Q: What does r²SCAN+rVV10 give for initially bare wurtzite ZnO(10-10), after adsorbing 0.7 HBr per nm² (1.34 nm² cell) (remark: from a provisional projection)?
A: The average ICOHP of the Br-Zn bonds for added Br coordinated to 2 Zn is -1.58 eV and the mean Br-Zn bond order (ICOBI) for added Br bonded to 2 Zn is 0.28.

Task: estimate the r²SCAN+rVV10 result for initially bare a-InGaZnO4 with 12.0 HBr adsorbed per nm² (1.16 nm² surface cell) (remark: a rebuilt layer, which a real surface needn't reach; from a provisional projection; one patch of a glass that a learned potential made).
Answer: average ICOHP of the Br-Zn bonds for added Br coordinated to 1 Zn -2.14 eV and mean Br-Zn bond order (ICOBI) for added Br bonded to 1 Zn 0.36